DFT results

Task: estimate the optB86b-vdW+U result for EuPtAlGa2 (space group Imm2).
Answer: computed band gap Eg 0.00 eV

Task: estimate the LAK result for Pb3Ti2O7 (space group I4/mmm) (on the lattice of Pb3Zr2O7).
Answer: computed band gap Eg 2.26 eV

Q: What does rev-vdW-DF2 give for Ga2PBr (space group P-6m2)?
A: The computed band gap Eg is 0.84 eV.

Q: What does r2SCAN meta-GGA give for W3Mo5N8 (space group P3m1) (at 4 GPa)?
A: The computed band gap Eg is 0.00 eV.

Task: estimate the HSE06 hybrid DFT result for K2NiF4-type Sr2ZrO4.
Answer: computed band gap Eg 4.73 eV

Q: What does GW (G0W0 from PBE) give for HfPbGeSiO8 (space group P2)?
A: The computed band gap Eg is 2.66 eV.

Q: What does HSEsol give for GaAlPSb (space group P3m1)?
A: The computed band gap Eg is 0.00 eV.

Measurements on unstrained C (graphite, P63/mmc) find a band gap of 0.0 eV (0 K).
Q: What does HSE06 hybrid DFT give for graphite (carbon) (space group P63/mmc) (-1% biaxial strain in the (0001) plane)?
A: The computed band gap Eg is 0.00 eV.

Experiment gives InGaP2 (phase not stated) a band gap of 1.86 eV (lattice-matched to GaAs; varies with ordering).
Task: estimate the HSE06 hybrid DFT result for CuAu-type InGaP2.
Answer: computed band gap Eg 1.88 eV

Q: What does HSE06@PBE give for Cd2Ga2O5 (space group P-3m1)?
A: The computed band gap Eg is 2.00 eV.

Q: What does PBE+D3 give for BeSnAs2 (space group R3m) (remark: doubtful: the gap is so narrow that the bands may be crossed or inverted)?
A: The computed band gap Eg is 0.05 eV.

Q: What does SCAN give for Al4AsSb3 (space group Amm2)?
A: The computed band gap Eg is 0.77 eV.